First-principles data

optB88-vdW//rev-vdW-DF2 gives the reaction SiCl* → Cl* + Si* on Ni-terminated δ-Ni2Si(100) (axes b < a < c) precovered with 15.3 Si per nm² (1.05 nm² cell) (remark: the same calculation in rev-vdW-DF2 missed its lab check on clean surfaces' barriers; the barrier may be too high, as the path starts above the reactants' lowest state) an Ea of the reverse step, with the products adsorbed apart as the reference of 0.93 eV.

RPBE predicts that Zn substituting for Al at the (211) twin boundary in θ-CuAl2 (one solute atom per 0.74 nm²) (remark: not checked against measurements) has a minimum segregation energy over all sites, relative to a substitutional site in bulk CuAl2 (negative if bound) of -0.19 eV.

r²SCAN gives a N_As-Mg_Ga pair in gallium monoarsenide (GaAs) (charge -1, C3v symmetry) a mean bond length d_N–Ga from the defect N to its 3 nearest Ga atoms (64-atom host supercell, 1×1×1 k-mesh) of 2.029 Å, a Mg–N bond length at the defect (64-site supercell, single k-point) of 2.122 Å and a net spin magnetic moment of 0 μ_B.

RPBE on rescaled r2SCAN geometries predicts that a free-standing 1.87 nm thick (110) film of TaN (space group Fm-3m) (12 atomic layers) has a density of states at the Fermi level of 0.345 states/(eV atom).

r2SCAN on r2SCAN+rVV10 geometries gives reacted C2H4 (inserted into a surface Si-Si bond) on dimerized Si(100) (2×1) with a monolayer of F, one on each dimer atom (coverage 0.85 per nm²) (remark: other products may be lower) an E_vac(with adsorbate) − E_vac(without adsorbate) of -0.67 eV.

HSE06 predicts that a H_i-Ti_Hf pair in hafnium(IV) oxide (HfO2) (space group Pca2_1) (charge 0, spin 1/2, about C1 symmetry, nucleus: Hf with 7 O at 2.04 to 2.23 Å, 3.32 Å from the atom with the most spin) (remark: hardly checked against measurements for such a metal; the electron may be partly the host's own; the isotropic part lacks core polarization) has an isotropic hyperfine coupling constant of ¹⁷⁷Hf of 6.84 MHz and a ¹⁷⁷Hf anisotropic hyperfine parameter b (A∥ = a + 2b) of -0.16 MHz.

r2SCAN + one-dimensional multiphonon theory with HSE06 coupling gives the point defect Sc_Y in cubic yttrium sesquioxide (space group Ia-3) (on the Y site with 6 O neighbours at a mean 2.28 Å, net spin 0 μB at charge 0 and 1 μB at charge -1) (remark: from an extrapolated curve; such values missed their lab check badly, and real capture can be far faster) a direct multiphonon-emission cross section for conduction-band electron capture at 300 K, q = 0 of 2.2e-18 cm².

r2SCAN+rVV10//rev-vdW-DF2 gives Mo((CH3)3CN)2(N(CH3)2)2 adsorbed on Mo(321) precovered with 5.4 CO per nm² (1.67 nm² cell) (remark: the same calculation in rev-vdW-DF2 missed its lab check on clean surfaces) an adsorption energy ΔE_ads (exothermic negative) of -3.76 eV.

r²SCAN gives grain-boundary H in fcc Cu, S11 (332)[1-10] symmetric tilt boundary (most stable site, one solute atom per 1.20 nm²) a minimum H-Cu distance from the solute of 1.70 Å, a q_Bader of the H solute of -0.30 e and a Voronoi cell volume of the H solute of 8.4 Å³.

RPBE ΔSCF on r2SCAN+rVV10 geometries gives an O atom (in CHO2; bonded to C, and to 3 Ti of the surface; one of 2 alike) of reacted HCOOH (split into CHO2 (on Ti) and H (on Ti)) on adsorbate-free Ti (0001) facet (coverage 0.84 per nm²) (remark: its lab check passed, but had no case like this; other products may be lower) an O 1s core-level binding energy relative to EF (calibrated against one experimental peak) of 532.14 eV.

rev-vdW-DF2 gives solid Al2Ni(acac)4(OiPr)4 (molecular crystal, space group Ccce, 2 formula units per primitive cell) (remark: this method missed its lab check on differences between like compounds) a ΔZPE of sublimation of -4.4 kJ mol⁻¹.

r2SCAN on r2SCAN+rVV10 geometries gives a surface Ir atom (bonded to 9 Ir, and to C of the adsorbate; level with the adsorbate-free surface's top heavy atom) beside intact adsorbed (1,3-cyclohexadiene)(methylcyclopentadienyl)iridium on adsorbate-free Ir (111) facet (coverage 0.98 per nm²) (remark: partly dissociated, with a bond stretched by over 18%) a ground-state partial charge on Ir from Bader analysis of 0.06 e and a Bader charge on Ir in the core-hole state, including the charge of the hole of -0.12 e.

PBEsol predicts that Co (space group P63/mmc) (in shear on (10-10) along [0001], other stresses relaxed) has an ε⊥ (normal to the slip plane) at shear strain γ = 10.9% of -1.2 %, an ε⊥ (normal to the slip plane) at shear strain γ = 11.4% of -1.4 %, an ε⊥ (normal to the slip plane) at shear strain γ = 12.2% of -1.9 % and an ε⊥ (normal to the slip plane) at shear strain γ = 14% of -2.9 %.

r2SCAN+rVV10 predicts that polar orthorhombic (Pca21) ZrO2 with Ti on 12.5% of the cation sites ((001) film at -2% biaxial strain, one quasi-random Zr28Ti4O64 cell, uniform polarization reversal through the tetragonal structure) (remark: this method missed its lab check; real films switch at far lower fields) has an intrinsic coercive field from the maximum slope of the switching path, forward of 9.9 MV/cm and an Ec,int from the path's maximum slope, backward direction of 14.2 MV/cm.

HSE06 gives the Al site occupied by Hf in a stack of amorphous Al2O3 between two Mo(110) contacts with an extra 6.2 O per nm² (2.3 Å from the electrode's outer plane at interface 1, at a site bonded to 5 O, 8.9×10¹³ per cm²) (remark: one site in one model) a Bader electrons gained by the electrode from the defect of 0.47 and a hafnium Bader charge of 2.60 e.

PBEsol + a Boltzmann size-effect model gives TaIr (space group Pmma) ((111) top surface, current in that plane and perpendicular to [01-1], single crystal with fully diffuse surfaces) (remark: not checked against measurements; its bulk resistivity comes from a calculation that missed its lab check; the lattice has imaginary phonons at 295 K in one or more functionals) a thin-film resistivity at 295 K and 5 nm thickness of 55.1 micro-ohm cm, a thin-film resistivity at 295 K and 10 nm thickness of 49.6 micro-ohm cm and a thin-film resistivity at 295 K and 20 nm thickness of 46.9 micro-ohm cm.

HSE06 (relaxed in HSE06) gives interstitial O in amorphous In-Ga-Zn oxide (In:Ga:Zn = 1:1:2) (mean over sites) (remark: a learned potential made the glass; not checked against measurements; it may sooner change its charge at most sites; a lower hop is often missed) a lowest single-hop barrier (charge 0, the O-O bond passes to another pair of O) of 1.45 eV.

harmonic transition-state theory on RPBE//rev-vdW-DF2 predicts that the reaction MoHCp2* → MoCp2* + H* on Si-terminated Mo5Si3(110) has a base-10 logarithm of the forward reaction rate constant in s⁻¹ at 200 °C of 7.4, a base-10 logarithm of the forward reaction rate constant in s⁻¹ at 300 °C of 8.4, a base-10 logarithm of the forward reaction rate constant in s⁻¹ at 400 °C of 9.1 and a log10 of the reverse rate constant in s⁻¹ at 300 °C, per site at unit coverages of 3.5.

one-shot HSE06 on r2SCAN+rVV10 orbitals and geometries predicts that a vacuum-separated ZrO2 (001) slab containing 6 cation planes and constructed from the non-centrosymmetric orthorhombic structure (space group Pca2_1) (polar axis c, 1×2 cell, with 2 × (OH⁻ added on the positive face and H⁺ added on the negative face), doped with 2 Ga for Zr and 1 O vacancy per 53 Å² cell, dopants in the outermost cation layer at the polarization's negative face) (remark: the same calculation in r2SCAN+rVV10 missed its lab check; the doped film is only metastable with the dopants in the middle; includes a rearrangement of a face with the dopants in the middle) has a Ga dopant segregation energy referenced to the mid-film position, negative for favorable segregation of -0.646 eV per Ga.

HISS gives an O vacancy holding one H in amorphous Al-Sn-Zn oxide (Al:Sn:Zn = 1:2:4) (remark: a learned potential made the glass; not checked against measurements) a spread (1σ) over sites in the reaction energy per H of H2 gas filling the vacancy, with charge 0 empty and +1 filled and the Fermi energy at the CBM of 0.47 eV and a spread (1σ) over sites in the reaction energy per H of H2 gas filling the vacancy, with charge +2 empty and +1 filled and the Fermi energy at the CBM of 0.31 eV.

r²SCAN predicts that an O atom (bonded to 1 In and 2 Ga; 2.83 Å from the defect) at an O vacancy holding two H (charge +2; as one H on metal and a hydroxyl; the missing O was bonded to 2 In and 2 Ga; nearest metals Ga at 2.0 Å, In at 2.3 Å, Ga at 2.3 Å, In at 3.0 Å and In at 3.3 Å) in amorphous In-Ga oxide (In:Ga = 1:1) (remark: not checked against measurements; a learned potential made the glass; without the cell's charged background, about 0.2 eV higher per unit of positive charge; with the core hole its sign may differ) has an initial-state O 1s core-level binding energy shift relative to the O average in the defect-free film of -0.02 eV and an initial-state chemical shift of the O 1s XPS binding energy from the same atom's defect-free value of 0.01 eV.

ωB97M-V/SMD//B3LYP-D4 predicts that the aqueous cleavage of the Ge-O bond of Ge(GeH3)2(OH)-OGeH3 (a cluster model of germanium's native oxide) by H2O2 (keeping its O-O bond) (3 further explicit waters, etchant at 1 mol/L, associative path) (remark: this method missed its lab check; the change with temperature is unreliable) has a ΔG‡(80 °C, largest rise from reactants or any earlier minimum) of 102.6 kJ mol⁻¹ and a lg(k/s⁻¹) per bond from Eyring theory at 80 °C and c(etchant) = 1 mol/L of -2.3.

HSE06 on r2SCAN geometries gives an In atom (neighbours O at 2.13, 2.18, 2.19, 2.20 and 2.60 Å; nearest metal Zn at 3.06 Å; 2.04 Å from the defect) with the most spin in its sphere at an O vacancy with one H 2.4 Å away (charge 0; as H on metal; the missing O was bonded to 2 In, 1 Ga and 1 Zn; the metals nearest to the vacant site are In at 2.0 Å, In at 2.0 Å, In at 2.6 Å, In at 3.3 Å and Ga at 3.5 Å) in non-crystalline In–Ga–Zn oxide with [In]:[Ga]:[Zn] = 5:1:3 (remark: a learned potential made the glass; the structure isn't a minimum in HSE06; it may ionize in a larger cell; this form is never the stable one in HSE06) a s contribution to the local spin moment in the PAW sphere of 0.110 electrons, a p-orbital spin population in the atom's PAW sphere of 0.045 electrons and a d-projected spin population within the atomic PAW sphere of 0.008 electrons.

HSE06 predicts that an O vacancy near the HfO2/Ga-terminated GaAs(001) interface (5.7 Å into the amorphous HfO2 from interface 2, the lower cation-terminated (001) face of GaAs against HfO2, at a site bonded to 3 Hf, Fermi level at the VBM of GaAs, against O2 molecules) (remark: one site in one model; not checked against measurements) has a formation energy of the 0 charge state of 6.59 eV.

DD-RSH-CAM predicts that Cd on In's site in wurtzite InN (space group P63mc) (remark: a further charge may be stable; this method missed its lab check) has a most positive stable charge state of 1 e.

HISS predicts that Cl_i in a-Ga-Zn-O (Ga:Zn = 5:1) (mean over sites, Fermi level at the conduction band minimum, against ½Cl2) (remark: a learned potential made the glass; not checked against measurements) has an energy required to form the defect in charge state -1 of -1.69 eV.

r²SCAN gives an O atom (bonded to 1 In, 1 Ga and 2 Zn; 3.89 Å from the defect) at an O vacancy holding two H (charge 0; as two H on metals; the missing O was bonded to 3 In and 1 Zn; nearest metals In at 2.0 Å, Zn at 2.3 Å, In at 2.5 Å, In at 2.5 Å and Zn at 2.6 Å) in non-crystalline In–Ga–Zn oxide with [In]:[Ga]:[Zn] = 2:1:3 (remark: not checked against measurements; a learned potential made the glass; with the core hole its sign may differ) an initial-state O 1s core-level binding energy shift relative to the O average in the defect-free film of 0.63 eV and an initial-state chemical shift of the O 1s XPS binding energy from the same atom's defect-free value of 0.17 eV.

optB88-vdW//rev-vdW-DF2 predicts that the reaction HfCpCl* → Hf(Cp)* + Cl* on Hf/N-terminated HfN(100) (remark: this method puts whole depositions too far uphill) has a ΔrE for separately adsorbed species of 0.72 eV.

HISS + transition-state theory with a kT/h prefactor gives a near-interface O vacancy in a-Al2O3/β-Ga2O3(-201) (6.0 Å into the β-Ga2O3 from interface 2, total charge +1, reaction: H in the O vacancy → the vacancy + H on a nearby anion) (remark: one path at one site in one model; not checked against measurements) a common logarithm of the forward rate coefficient in s⁻¹, with zero-point correction, at 125 °C of -13.3, a common logarithm of the forward rate coefficient in s⁻¹, with zero-point correction, at 400 °C of -2.4, a log10 of the backward rate constant in s⁻¹, including ZPE correction, at 125 °C of 2.7 and a log10 of the backward rate constant in s⁻¹, including ZPE correction, at 400 °C of 7.1.

LC-ωPBE-D3(BJ)/SMD//B3LYP-D4 predicts that Ti–O bond cleavage by H3PO4 in the titanium silicate cluster model Ti(OH)3-OSi(OH)3 in aqueous solution (3 further explicit waters, etchant at 1 mol/L, a path on which the metal first binds the new group) (remark: this method missed its lab check; includes the metal's uptake of water; the metal may hold too few waters; forms with a further bridge, which can be much lower, were left out) has a G(INT3) − G(separated reactants) at 25 °C with the bond intact and a new non-water group bound to the metal of -7.7 kJ mol⁻¹, a fourth transition-state free energy with respect to infinitely separated reactants (titanium–oxygen bond cleavage, 25 °C) of 6.3 kJ mol⁻¹ and a Gibbs free energy of the product complex relative to the separated reactants at 25 °C of -15.9 kJ mol⁻¹.

r2SCAN+rVV10 gives the ligand transfer F* + Al(C2H5)3 → C2H5* + AlF(C2H5)2, which hands C2H5 to a top Al atom (originally bonded to 3 O and 3 F) on fluorinated α-phase Al2O3(0001) with 15.3 F per square nanometre (1.37 nm² cell) (remark: this method missed its lab check on barriers; a surface atom is also pulled from its site; the product has a lower form) a highest overall barrier between any state and a later state, with the desorption step counted of 2.74 eV.

r²SCAN gives Ti on C's site in 4H-SiC (space group P63mc) (4H polytype, hexagonal (h) C site, charge +1, 1 unpaired electron, Ti relaxed off the site, like an interstitial beside a vacancy) a Ti displacement from the ideal lattice site of 1.47 Å.